DFT results

We ran PBEsol on HSE06 geometries on the Ca–Zr complex (Ca_{Hf}–Zr_{Hf}) in baddeleyite-type HfO₂ (charge -1, spin 1/2, about C1 symmetry, nucleus: Hf with 7 O at 2.03 to 2.34 Å, 2.04 Å from the atom with the most spin) (remark: this charge is never the stable one; the isotropic part lacks core polarization) and found that its ¹⁷⁷Hf isotropic hyperfine parameter a_iso is -18.0 MHz and its dipolar ¹⁷⁷Hf hyperfine coupling constant T (A∥ = a_iso + 2T) is -0.91 MHz.